Simulation summary

Calculations on a neutral Al-on-Ru antisite ($\mathrm{Al_{Ru}}$) (site 1 of 2) in Al$_4$RhRu$_3$ (I4/mmm) (calculated in a cell of 40 atoms) with r2SCAN yield a mean outward displacement of first-shell atoms from the defect site of 0.131 angstrom and a maximum atomic displacement in the host lattice of 0.162 angstrom. Calculations on an Ag substitutional on Lu ($\mathrm{Ag_{Lu}}$) in scheelite-type LuO$_4$V (I4$_1$/a) (1 out of 8) with r2SCAN yield a cell length a of 4.968 angstrom, a cell length c of 11.06 angstrom, a mean distance between the dopant and its 8 nearest neighbours of 2.389 angstrom and a volumetric strain based on volume per atom of 0.490 %. Calculations on Se$_5$TeZn$_6$ (P31m) with r2SCAN yield a direction-averaged hole mass m$_h$ (harmonic mean) of 0.324 m₀. With PBEsol, we obtain for Cr$_3$MnPt$_{12}$ (Im$\bar{3}$m) a volume of 14.4 Å3/atom. With PBEsol, we obtain for a (010) film of Mg5CdS6 (about 11 Å thick ({110} on the underlying cubic axes)) an ionization potential of 4.97 eV. Calculations on Ba$_3$MnO$_6$Sb$_2$ (P$\bar{3}$m1) with PBEsol yield a cell length a of 5.785 angstrom, a cell length c of 6.915 angstrom, a ρ of 6.682 g cm⁻³, an average nearest-neighbor distance of 2.239 angstrom and a separation of the closest pair of atoms of 2.059 angstrom. With HSE06, we obtain for a neutral O-site vacancy ($\mathrm{V_{O}}$) (site 1 of 3) in BBaBiO$_4$ (P$\bar{1}$) (calculated in a cell of 28 atoms) a calculated maximum gap around the Fermi energy of 2.328 eV and a calculated energy gap between occupied and unoccupied states of 2.328 eV. Calculations on CsMgNaO$_2$ (C2/c) with r2SCAN+rVV10 (remark: doubtful: it includes the strain energy of another functional's geometry) yield a formation enthalpy of -2.01 eV atom⁻¹.